{"formula": "gas-phase reaction between B(CH3)3 and GeH2 yielding the insertion product CH3B(CH3)GeH2CH3", "xc": "ωB97X-D3(BJ)", "Hirshfeld charge on the B in the product [e]": 0.12, "Hirshfeld charge on the Ge in the product [e]": 0.21}